NaNO2 [#44], +0.75% shear strain between [010] and [100]; r2SCAN (remark: doubtful); shortest bond length from Na to its first coordination sphere 2.423 angstrom